DFT results

* a Si dangling bond (backed by two O and one Si) near the interface of SiO2 on Si(110), 1.4 Å into the amorphous SiO2 from interface 1, total charge 0, reaction: Si-H + HF → Si-F + H2: r2SCAN + harmonic transition-state theory (remark: one path at one site in one model; the products have a lower arrangement; only H's modes are counted; no tunnelling; not checked against measurements) kr,H/kr,D at 125 °C 2.1, kr,H/kr,D at 400 °C 2.0
* nitrogen vacancy near the interface of (0001)-oriented Al₀.₂₅Ga₀.₇₅N with Al₂O₃, 6.1 Å into the Al0.25Ga0.75N from interface 2, the N face, (000-1), of Al0.25Ga0.75N against Al2O3, total charge +2, reaction: H in the N vacancy → the vacancy + H on a nearby anion: r2SCAN + harmonic transition-state theory (remark: one path at one site in one model; the products have a lower arrangement; only H's modes are counted; no tunnelling; not checked against measurements) kr,H/kr,D at 125 °C 3.9, kr,H/kr,D at 400 °C 2.3
* an N dangling bond (backed by two Si) near the interface of Si3N4 on the polar faces of Al0.25Ga0.75N, 2.4 Å into the amorphous Si3N4 from interface 2, the N face, (000-1), of Al0.25Ga0.75N against Si3N4, total charge 0, reaction: N• + H2 → N-H + H: r2SCAN + harmonic transition-state theory (remark: one path at one site in one model; an end point may not be fully relaxed; the end differs between HSE06 and r2SCAN; only H's modes are counted; no tunnelling; not checked against measurements) kr,H/kr,D at 125 °C 3.5, kr,H/kr,D at 400 °C 2.3
* N dangling bond (backed by two Ga and one Al) near the interface of SiO₂ on the polar faces of Al₀.₂₅Ga₀.₇₅N, 0.8 Å into the Al0.25Ga0.75N from interface 2, the N face, (000-1), of Al0.25Ga0.75N against SiO2, total charge 0, reaction: N• + H2 → N-H + H: r2SCAN + harmonic transition-state theory (remark: one path at one site in one model; only H's modes are counted; no tunnelling; not checked against measurements) kr,H/kr,D at 125 °C 1.2, kr,H/kr,D at 400 °C 1.2
* an O vacancy near the interface of amorphous HfO2 on amorphous InGaZnO4, 6.7 Å into the amorphous InGaZnO4 from interface 2, total charge 0, reaction: the O vacancy + H2 → 2 H on its cations: r2SCAN + harmonic transition-state theory (remark: one path at one site in one model; may include a change elsewhere in the stack; the products have a lower arrangement; only H's modes are counted; no tunnelling; not checked against measurements) kr,H/kr,D at 125 °C 2.4, kr,H/kr,D at 400 °C 1.8
* a Si dangling bond (backed by three O) near the interface of SiO2 on Si0.75Ge0.25(001) strained to Si, 3.6 Å into the amorphous SiO2 from interface 2, total charge 0, reaction: Si-H + HF → Si-F + H2: r2SCAN + harmonic transition-state theory (remark: one path at one site in one model; the products have a lower arrangement; only H's modes are counted; no tunnelling; not checked against measurements) kr,H/kr,D at 125 °C 1.6, kr,H/kr,D at 400 °C 1.8
* Ga dangling bond with two As and one O back-bond near the Al₂O₃/Ga-terminated GaAs(001) interface, 0.5 Å into the GaAs from interface 2, the lower cation-terminated (001) face of GaAs against Al2O3, total charge 0, reaction: Ga• + NH3 → Ga-NH2 + H: r2SCAN + harmonic transition-state theory (remark: one path at one site in one model; the released atom ends up bonded, not free; only H's modes are counted; no tunnelling; not checked against measurements) kr,H/kr,D at 125 °C 1.7, kr,H/kr,D at 400 °C 1.5
* V_O defect in the interface region of a-HfO₂ on a-InGa₃Zn₂O₈, 0.2 Å into the amorphous HfO2 from interface 1, total charge 0, reaction: the O vacancy + H2 → 2 H on its cations: r2SCAN + harmonic transition-state theory (remark: one path at one site in one model; the products have a lower arrangement; only H's modes are counted, with one too many at the saddle; no tunnelling; not checked against measurements) kr,H/kr,D at 125 °C 1.7, kr,H/kr,D at 400 °C 1.2
* an O vacancy near the interface of amorphous Al2O3 on amorphous InGaZn4O7, 1.3 Å into the amorphous Al2O3 from interface 2, total charge +2, reaction: H in the O vacancy + H on a nearby anion → the vacancy + H2: r2SCAN + harmonic transition-state theory (remark: one path at one site in one model; may include a change elsewhere in the stack; only H's modes are counted; no tunnelling; not checked against measurements) kr,H/kr,D at 125 °C 2.2, kr,H/kr,D at 400 °C 1.9
* V_O defect in the interface region of a-HfO₂ on a-In₃GaZn₂O₈, 1.4 Å into the amorphous HfO2 from interface 2, total charge 0, reaction: the O vacancy + H2 → 2 H on its cations: r2SCAN + harmonic transition-state theory (remark: one path at one site in one model; the H2 is bound to the site; only H's modes are counted, with one too many at the saddle; no tunnelling; not checked against measurements) kr,H/kr,D at 125 °C 0.8, kr,H/kr,D at 400 °C 0.9
* a Si dangling bond (backed by two Ge and one O) near the interface of HfO2/SiO2 on Si0.75Ge0.25(001) strained to Si, 0.4 Å into the Si0.75Ge0.25 from interface 4, the lower (001) face of Si0.75Ge0.25 against SiO2, total charge 0, reaction: among the atoms of Si-H + HCl, a step that breaks Si-H, O-H and Hf-Cl and forms Si-Cl and H-H: r2SCAN + harmonic transition-state theory (remark: one path at one site in one model; a more direct path may be much lower; the products have a lower arrangement; only H's modes are counted, with one too many at the saddle; no tunnelling; not checked against measurements) kr,H/kr,D at 125 °C 1.1, kr,H/kr,D at 400 °C 1.0
* a regular Ga-O bond near the interface of amorphous Al2O3 on amorphous In3GaZn2O8, 0.4 Å into the amorphous Al2O3 from interface 1, total charge 0, reaction: Ga-O + HF → Ga-F + H-O: r2SCAN + harmonic transition-state theory (remark: one path at one site in one model; the end is hardly a minimum; only H's modes are counted, with one too many at the saddle; no tunnelling; not checked against measurements) kr,H/kr,D at 125 °C 1.1, kr,H/kr,D at 400 °C 1.1